First-principles data

r²SCAN run on Cr3NiRh6 (#11) finished: net magnetic moment μ = 0.0 μ_B/atom
r²SCAN run on W2Mo5 (#12) finished: unscreened Drude plasma energy = 7.68 eV, smallest principal value of unscreened ħω_p = 7.58 eV, lowest plasmon energy ħω_pl = 10.90 eV, opaque-surface solar absorptance α_sol = 35 %, light transmittance τ_v of a 10 nm layer = 15 %, spectral width of the indefinite-permittivity range = 0.00 eV